| formula | symmetry | theory | formation energy [eV per atom] |
|---|---|---|---|
| GaIn₃Te₄ | No. 63 | HSE06 | -0.37 |